| Compound | Space group | Method | Result |
|---|---|---|---|
| CdHgZn2S4 | Amm2 | optB88-vdW | computed band gap 0.79 eV |
| CaH$_4$Se$_2$Br$_2$ | No. 12 | r2SCAN | volume 23.1 Å³/atom |